Computed values

r2SCAN predicts that a (311)-oriented surface of Pd3Se4 (palladium selenide) [Fd-3m, cubic] has a surface energy of 0.63 J/m2.
r²SCAN+rVV10 predicts that a (001)-oriented surface of Hg7In32CrSe24 (mercury indium chromium selenide) [P1, triclinic] has a surface energy of 0.41 J/m2.
r²SCAN+rVV10 predicts that the (130) surface of Cs3Y3HgCd2Se9 [Cmcm] has a surface energy of 0.41 J/m2.
r2SCAN gives the (331) surface of Ni7Pd [Fm-3m] a surface energy of 2.21 J/m2.
r2SCAN predicts that a (001)-oriented surface of Ta-Ni compound Ta2Ni3 [I4/mmm, tetragonal] has a surface energy of 2.55 J/m2.
r²SCAN+rVV10 predicts that a (110)-oriented surface of ZnIn2SnP4 (zinc indium tin phosphide) [I-4, tetragonal] (remark: may be polar) has a surface energy of 0.95 J/m2.
r2SCAN predicts that the (10-13) surface of LaScNiP2 [P63mc] (no spin) has a surface energy of 1.41 J/m2.
r2SCAN predicts that a (111)-oriented surface of In [Fm-3m, cubic] has a surface energy of 0.34 J/m2. In the lab, In (I4/mmm) shows a mean surface energy of 0.63 J/m² (generally measured just below the melting point).